First-principles data

1. triclinic SiSSe (space group P-1), As_S defect, 1 of 12 replaced: r2SCAN+D3(BJ) substitution energy 2.15 eV
2. SrThCl6 (space group R-3): PBEsol elastic constant C33 18.76 GPa, elastic constant C44 9.68 GPa, Poisson's ratio (Hill average) 0.246, longitudinal speed of sound in a polycrystal 2.222 km/s, transverse speed of sound in a polycrystal 1.290 km/s, elastic Debye temperature 134.4 K
3. tetragonal Ti3NbHfC5 (space group I4mm): mBEEF density of states within about 0.2 eV of the Fermi level 0.209 states/eV per atom
4. orthorhombic gold difluoride (AuF2) (space group Cmce): SOGGA density of states within about 0.2 eV of the Fermi level 0.480 states/eV per atom
5. orthorhombic strontium orthostannate (Sr2SnO4) (space group Cmce), Ca_Sr defect, 1 of 8 replaced: r2SCAN lattice constant a 5.706 Å, lattice constant b 12.56 Å, lattice constant c 5.762 Å, mean distance from the doped site to its 8 nearest neighbours 2.679 Å, change in volume per atom -0.799 %
6. tetragonal MnNb8 (space group I4/mmm): r2SCAN+rVV10 density of states within about 0.2 eV of the Fermi level 1.125 states/eV per atom
7. (110)-oriented D03 Fe3Ge surface, 6.0 Å slab: HSE06 (remark: doubtful) spin polarisation near the Fermi level -22.00 %
8. tetragonal BiBa7Sb2O2 (space group I4/mmm), H_i[0] defect, 24-atom simulation cell: r2SCAN density of states within about 0.4 eV of the Fermi level 0.315 states/eV per atom
9. (110)-oriented orthorhombic ZnPb3STe3 surface (space group Amm2), 10.3 Å slab: PBEsol theoretical band gap 0.99 eV
10. IrCo2 (space group C2/m), (001) surface, 11.6 Å film: r2SCAN mean distance to the nearest neighbour 2.483 Å, distance between the film's outermost nuclei 10.04 Å, shortest distance between two atoms 2.453 Å
11. trigonal Cu7Pd2 (space group P-31m): HSE06 (remark: doubtful: it includes the strain energy of another functional's geometry) energy of formation -0.09 eV per atom
12. (100)-oriented monoclinic NiCo2Ru2Si10 surface (space group C2/m), 9.1 Å slab: r2SCAN surface energy 1.99 J/m²
13. cubic perovskite cesium strontium fluoride, S_F defect, 1 of 21 replaced: r2SCAN substitution energy 5.44 eV
14. wurtzite ZnSe (space group P63mc), Sn substituting for Se, 1 in 18: LDA (remark: doubtful: it includes the strain energy of another functional's geometry) substitution energy 3.97 eV
15. OsAl, (110) film, about 11 Å thick: r2SCAN density of states within about 0.2 eV of the Fermi level 0.852 states/eV per atom
16. V11Ru (space group C2/m), Hf substituting for V (site 3 of 5), 1 in 22: PBEsol lattice constant a 7.321 Å, lattice constant b 12.64 Å, lattice constant c 4.220 Å, mean distance from the doped site to its 8 nearest neighbours 2.684 Å, change in volume per atom 2.534 %